We ran LC-ωPBE-D3(BJ)/SMD//B3LYP-D4 on aqueous-phase Si–O bond scission by H2O, assisted by H3PO4, in the Si(OH)3–OB(OH)2 cluster model of borosilicate glass (3 additional explicit water molecules, 1 M etchant, associative pathway, not the lowest path found) (remark: this method missed its lab check) and found that its ΔG‡(25 °C, largest rise from reactants or any earlier minimum) is 76.2 kJ mol⁻¹.

When the reaction in water of the HF2⁻ anion with the silicon nitride model compound Si(NHSiH3)(OH)2-NHSiH3 to break the Si–N bond (3 additional explicit water molecules, 1 M etchant, associative pathway, not the lowest path found) is calculated with PBE0-D3(BJ)/SMD//B3LYP-D4 (remark: this method missed its lab check; ωB97M-V's Si-N barriers are far below those from measured etch rates), the ΔG‡(25 °C, largest rise from reactants or any earlier minimum) is 56.3 kJ mol⁻¹.

We ran LC-ωPBE-D3(BJ)/SMD//B3LYP-D4 on the aqueous cleavage of the B-N bond of B(OH)2-NHB(NH2)2 (a cluster model of boron nitride) by water (microsolvated by 3 additional waters, in pure water, associative channel) (remark: this method missed its lab check) and found that its ΔG‡(25 °C, largest rise from reactants or any earlier minimum) is 81.9 kJ mol⁻¹ and its log10 of the pseudo-first-order Eyring rate constant per bond in s⁻¹ at 25 °C in pure water is -1.5.

We ran DLPNO-CCSD(T)/CBS//B3LYP-D4 plus ωB97M-V/SMD solvation on F⁻ attack on a GeHF2-SiH3 cluster representing SiGe with Ge–Si bond rupture in aqueous medium (with 3 extra explicit water molecules and 1 M etchant, via an associative route) (remark: this method missed its lab check; B3LYP-D4 and ωB97M-V disagree, so the saddle may be misplaced; ωB97M-V's barriers for Ge and SiGe are far above those from measured etch rates) and found that its ΔG‡(25 °C, largest rise from reactants or any earlier minimum) is 168.2 kJ mol⁻¹ and its log10 of the pseudo-first-order Eyring rate constant per bond in s⁻¹ at 25 °C and 1 mol/L etchant is -16.7.

We ran ωB97M-V/C-PCM//B3LYP-D4 on the aqueous cleavage of the Si-N bond of Si(NH2)2F-NH2 (a cluster model of silicon nitride) by water (helped by H3PO4) (3 further explicit waters, etchant at 1 mol/L, associative path) (remark: this method missed its lab check; ωB97M-V's Si-N barriers are far below those from measured etch rates) and found that its largest free energy barrier at 25 °C measured from the reactants or any preceding on- or off-pathway minimum is 106.2 kJ mol⁻¹ and its log10 of the pseudo-first-order Eyring rate constant per bond in s⁻¹ at 25 °C and 1 mol/L etchant is -5.8.

When the aqueous oxidation of the Si-C bond of Si(OSiH3)3-CH3 (a cluster model of a low-k organosilicate) by H2O2 (3 further explicit waters, etchant at 1 mol/L, multistep oxidation) is calculated with r2SCAN-D4/SMD//B3LYP-D4 (remark: this method missed its lab check), the ΔG‡(25 °C, largest rise from reactants or any earlier minimum) is 122.7 kJ mol⁻¹ and the log10 of the pseudo-first-order Eyring rate constant per bond in s⁻¹ at 25 °C and 1 mol/L etchant is -8.7.

When the aqueous cleavage of the Ge-Ge bond of Ge(GeH3)3-GeH3 (a cluster model of germanium) by F⁻ (3 further explicit waters, etchant at 1 mol/L, direct path with no adduct) is calculated with LC-ωPBE-D3(BJ)/SMD//B3LYP-D4 (remark: this method missed its lab check; ωB97M-V's barriers for Ge and SiGe are far above those from measured etch rates), the ΔG‡(25 °C, largest rise from reactants or any earlier minimum) is 185.8 kJ mol⁻¹ and the log10 of the pseudo-first-order Eyring rate constant per bond in s⁻¹ at 25 °C and 1 mol/L etchant is -19.8.

When the cleavage of the Si–O bond by H3PO4 in water for the Si(OSiH3)3-OSiH3 cluster model of SiO2 (with 3 extra explicit water molecules and 1 M etchant, via an associative route) is calculated with ωB97M-V/SMD//B3LYP-D4 (remark: this method missed its lab check), the ΔG‡(25 °C, largest rise from reactants or any earlier minimum) is 76.4 kJ mol⁻¹, the log10 of the pseudo-first-order Eyring rate constant per bond in s⁻¹ at 25 °C and 1 mol/L etchant is -0.6 and the per-bond log_10(k_TST/L mol⁻¹ s⁻¹) at 25 °C in the dilute limit is -0.6.

When Si–H bond scission by OH⁻(aq) in the SiGe model cluster Si(GeH3)2(OH)–H (with 3 extra explicit water molecules and 1 M etchant, via an associative route) is calculated with PBE0-D3(BJ)/SMD//B3LYP-D4 (remark: this method missed its lab check), the ΔG‡(25 °C, largest rise from reactants or any earlier minimum) is 62.9 kJ mol⁻¹ and the log10 of the pseudo-first-order Eyring rate constant per bond in s⁻¹ at 25 °C and 1 mol/L etchant is 1.8.

When the aqueous cleavage of the Si-O bond of Si(C3H7)(OH)2-OSiH3 (a cluster model of a low-k film or a silane's monolayer) by HF2⁻ (3 further explicit waters, etchant at 1 mol/L, associative path) is calculated with ωB97M-V/SMD//B3LYP-D4 (remark: this method missed its lab check; a lower path may exist), the ΔG‡(25 °C, largest rise from reactants or any earlier minimum) is 62.2 kJ mol⁻¹, the log10 of the pseudo-first-order Eyring rate constant per bond in s⁻¹ at 25 °C and 1 mol/L etchant is 1.9 and the per-bond log_10(k_TST/L mol⁻¹ s⁻¹) at 25 °C in the dilute limit is 1.9.

We ran LC-ωPBE-D3(BJ)/SMD//B3LYP-D4 on HF2⁻ attack on a Ge(OH)2F-SiH3 cluster representing SiGe with Ge–Si bond rupture in aqueous medium (with 3 extra explicit water molecules and 1 M etchant, via an associative route) (remark: this method missed its lab check; B3LYP-D4 and ωB97M-V disagree, so the saddle may be misplaced; ωB97M-V's barriers for Ge and SiGe are far above those from measured etch rates) and found that its ΔG‡(25 °C, largest rise from reactants or any earlier minimum) is 173.9 kJ mol⁻¹ and its log10 of the pseudo-first-order Eyring rate constant per bond in s⁻¹ at 25 °C and 1 mol/L etchant is -17.7.

When the Si–O cleavage reaction Si(CH3)3–OSiH3 + 2 HF in water (cluster model of low-k OSG) (extra explicit H2O: 3, etchant: 1 mol/L, preassociated, pathway: direct, no adduct) is calculated with ωB97M-V/C-PCM//B3LYP-D4 (remark: this method missed its lab check), the ΔG‡(25 °C, largest rise from reactants or any earlier minimum) is 100.8 kJ mol⁻¹ and the log₁₀(k_TST/s⁻¹) per bond (25 °C, [preassociated etchant] = 1 M) is -4.9.

We ran ωB97M-V/C-PCM//B3LYP-D4 on the cleavage of the Si–N bond by HF in water for the Si(NH2)3-NHBH2 cluster model of SiBN (with 3 extra explicit water molecules and 1 M etchant, via an associative route) (remark: this method missed its lab check; probably overstates the barrier, as another protonated group would leave first; ωB97M-V's Si-N barriers are far below those from measured etch rates) and found that its largest free energy barrier at 25 °C measured from the reactants or any preceding on- or off-pathway minimum is 94.0 kJ mol⁻¹ and its log10 of the pseudo-first-order Eyring rate constant per bond in s⁻¹ at 25 °C and 1 mol/L etchant is -3.7.

When the cleavage of the Ge–Si bond by HF in water for the Ge(SiH3)F2-SiH3 cluster model of SiGe (adduct-free direct pathway, 1 M etchant, 3 added explicit waters) is calculated with r2SCAN-D4/SMD//B3LYP-D4 (remark: this method missed its lab check; ωB97M-V's barriers for Ge and SiGe are far above those from measured etch rates), the ΔG‡(25 °C, largest rise from reactants or any earlier minimum) is 151.1 kJ mol⁻¹ and the log10 of the pseudo-first-order Eyring rate constant per bond in s⁻¹ at 25 °C and 1 mol/L etchant is -13.7.

When Si(CH3)(OH)2–OH + HF2⁻(aq) (Si–O cleavage, low-k SiCOH cluster model) (3 additional explicit water molecules, 1 M etchant, associative pathway, not the lowest path found) is calculated with ωB97M-V/SMD//B3LYP-D4 (remark: this method missed its lab check), the ΔG‡(25 °C, largest rise from reactants or any earlier minimum) is 64.0 kJ mol⁻¹.

When Si-Si bond cleavage in Si(SiH3)(OH)2-SiH3 (a cluster model of silicon) by HCl in aqueous solution (extra explicit H2O: 3, etchant: 1 mol/L, preassociated, pathway: direct, no adduct) is calculated with ωB97M-V/SMD//B3LYP-D4 (remark: this method missed its lab check), the ΔG‡(25 °C, largest rise from reactants or any earlier minimum) is 106.4 kJ mol⁻¹ and the log₁₀(k_TST/s⁻¹) per bond (25 °C, [preassociated etchant] = 1 M) is -5.9.

When the aqueous cleavage of the Si-O bond of Si(OH)3-OSiF3 (a cluster model of SiO2) by HF (3 further explicit waters, etchant at 1 mol/L, associative path) is calculated with ωB97M-V/C-PCM//B3LYP-D4 (remark: this method missed its lab check), the ΔG‡(25 °C, largest rise from reactants or any earlier minimum) is 51.1 kJ mol⁻¹ and the log10 of the pseudo-first-order Eyring rate constant per bond in s⁻¹ at 25 °C and 1 mol/L etchant is 3.8.

We ran ωB97M-V/C-PCM//B3LYP-D4 on the aqueous cleavage of the B-O bond of [B(OH)F2-OSiH3]⁻ (a cluster model of borosilicate glass) by F⁻ (3 additional explicit waters, etchant concentration 1 mol/L, direct mechanism with no adduct formation, alternative to the lowest-energy path located) (remark: this method missed its lab check; continuum solvation is poor at so high a charge) and found that its ΔG‡(25 °C, largest rise from reactants or any earlier minimum) is 162.9 kJ mol⁻¹.

We ran r2SCAN-D4/SMD//B3LYP-D4 on the aqueous cleavage of the Si-O bond of Si(OH)3-OH by two HF (reactants plus 3 explicit H2O, preformed etchant complex conc. 1 M, associative mechanism) (remark: this method missed its lab check) and found that its ΔG‡(25 °C, largest rise from reactants or any earlier minimum) is 49.5 kJ mol⁻¹ and its log₁₀(k_TST/s⁻¹) per bond (25 °C, [preassociated etchant] = 1 M) is 4.1.

We ran ωB97M-V/C-PCM//B3LYP-D4 on the aqueous cleavage of the Si-C bond of Si(OSiH3)2(OH)-CH3 (a cluster model of a low-k organosilicate) by F⁻ (3 further explicit waters, etchant at 1 mol/L, associative path) (remark: this method missed its lab check) and found that its ΔG‡(25 °C, largest rise from reactants or any earlier minimum) is 164.2 kJ mol⁻¹ and its log10 of the pseudo-first-order Eyring rate constant per bond in s⁻¹ at 25 °C and 1 mol/L etchant is -16.0.

When the aqueous cleavage of the Si-O bond of Si(OH)3-OSiH3 (a cluster model of SiO2) by acetic acid (3 further explicit waters, etchant at 1 mol/L, an alternative to the lowest path found, associative path) is calculated with PBE0-D3(BJ)/SMD//B3LYP-D4 (remark: this method missed its lab check), the ΔG‡(25 °C, largest rise from reactants or any earlier minimum) is 83.6 kJ mol⁻¹.

When the aqueous cleavage of the Si-H bond of Si(GeH3)(SiH3)(OH)-H (a cluster model of SiGe) by water (3 further explicit waters, in pure water, direct path with no adduct) is calculated with r2SCAN-D4/SMD//B3LYP-D4 (remark: this method missed its lab check), the ΔG‡(25 °C, largest rise from reactants or any earlier minimum) is 86.8 kJ mol⁻¹ and the log10 of the pseudo-first-order Eyring rate constant per bond in s⁻¹ at 25 °C in pure water is -2.4.

We ran LC-ωPBE-D3(BJ)/SMD//B3LYP-D4 on the aqueous cleavage of the Si-H bond of Si(SiH3)(NH2)(OH)-H (a cluster model of silicon with nitrogen) by OH⁻ (with 3 extra explicit water molecules and 1 M etchant, via an associative route) (remark: this method missed its lab check) and found that its ΔG‡(25 °C, largest rise from reactants or any earlier minimum) is 46.7 kJ mol⁻¹ and its log10 of the pseudo-first-order Eyring rate constant per bond in s⁻¹ at 25 °C and 1 mol/L etchant is 4.6.

We ran ωB97M-V/C-PCM//B3LYP-D4 on OH⁻ attack on a SiF3-OSiF3 cluster representing SiO2 with Si–O bond rupture in aqueous medium (with 3 extra explicit water molecules and 1 M etchant, via an associative route) (remark: this method missed its lab check) and found that its ΔG‡(25 °C, largest rise from reactants or any earlier minimum) is 49.9 kJ mol⁻¹ and its log10 of the pseudo-first-order Eyring rate constant per bond in s⁻¹ at 25 °C and 1 mol/L etchant is 4.1.